DFT results

crystal & symmetry & system & measured & theory & vacuum work function [eV] \\
\hline
(201)-oriented TaTi$_{2}$Si$_{2}$ surface & P4/mbm, tetragonal & - & - & r2SCAN & 4.46 \\
(100)-oriented Bi$_{2}$Hg$_{4}$Rb$_{3}$ surface & C2/m, monoclinic & - & - & PBEsol & 3.05 \\
(100)-oriented A15 AuTi$_{3}$ surface & - & - & - & r2SCAN & 3.78 \\
(150)-oriented Al$_{4}$CoGd surface & Cmcm, orthorhombic & - & - & r2SCAN & 3.91 \\
(211)-oriented SnMnCu$_{2}$ surface & Fm-3m, cubic & - & - & r2SCAN & 4.32 \\
(0001)-oriented AlRbP surface & P-3m1, trigonal & - & - & r2SCAN & 2.61 \\
(110)-oriented Rh$_{6}$FeB$_{3}$ surface & Cmc2$_{1}$, orthorhombic & - & - & r2SCAN & 4.68 \\
Ti4GeN3 & P63/mmc & (10-12) surface & - & r2SCAN & 3.31 \\
CrNb4S8 & P63/mmc & (0001) surface & - & r2SCAN+rVV10 & 4.56 \\
(101)-oriented PdCuS$_{2}$ surface & P4$_{2}$/mmc, tetragonal & - & - & r2SCAN & 5.84 \\
Ta7Fe6 & R-3m & (11-20) surface & - & r2SCAN & 4.30 \\
(107)-oriented Ir$_{4}$Fe$_{3}$ surface & I4/mmm, tetragonal & - & - & r2SCAN & 5.11 \\
(31-1)-oriented Hf$_{2}$Y$_{2}$N$_{3}$ surface & C2/m, monoclinic & - & - & r2SCAN & 3.03 \\
Sc2Ti3Si4 & P21/c & (100) surface & - & r2SCAN & 4.79 \\
(010)-oriented NbTi$_{2}$Si surface & Cmcm, orthorhombic & - & - & r2SCAN & 3.90 \\
(010)-oriented RuTi$_{3}$ surface & Immm, orthorhombic & - & - & r2SCAN & 4.49 \\
(001)-oriented NiSc$_{3}$C$_{4}$ surface & Immm, orthorhombic & without spin polarization & - & r2SCAN & 1.93 \\
(112)-oriented CoZrSi surface & Pnma, orthorhombic & - & - & r2SCAN & 4.05 \\
(120)-oriented AgY$_{3}$ surface & Pnma, orthorhombic & - & - & r2SCAN & 2.97 \\
(221)-oriented cubic NiSrO$_{3}$ surface & - & - & - & r2SCAN & 5.22 \\
(111)-oriented Au$_{3}$Fe surface & P4/mmm, tetragonal & - & - & r2SCAN & 4.95 \\
(115)-oriented NiFe$_{4}$ surface & Fmmm, orthorhombic & - & - & r2SCAN & 4.86 \\
(101)-oriented IrFe$_{2}$ surface & I4/mmm, tetragonal & - & - & r2SCAN & 4.19 \\
(103)-oriented Zn$_{2}$La$_{4}$O surface & I4/mmm, tetragonal & - & - & r2SCAN & 2.46 \\
(013)-oriented Ni$_{4}$La$_{3}$Si$_{4}$ surface & Immm, orthorhombic & without spin polarization & - & r2SCAN & 2.90 \\
(001)-oriented Hg$_{2}$Ag$_{7}$Mg$_{3}$ surface & C2/m, monoclinic & - & - & r2SCAN & 4.10 \\
LuNiGa & Pnma & (210) surface, no spin & - & r2SCAN & 3.68 \\
(111)-oriented L21 InTiCu$_{2}$ surface & - & - & - & r2SCAN & 4.59 \\
(015)-oriented V$_{3}$B$_{4}$ surface & Immm, orthorhombic & - & - & r2SCAN & 4.73 \\
ScNi2 & Fd-3m & (211) surface, no spin & - & r2SCAN & 3.92 \\
(331)-oriented Rh surface & Fm-3m, cubic & - & Rh (fcc, Fm-3m): work function = 4.8 eV (photoelectric) & r2SCAN & 4.67 \\
(111)-oriented A15 IrTi$_{3}$ surface & - & - & - & r2SCAN & 3.57 \\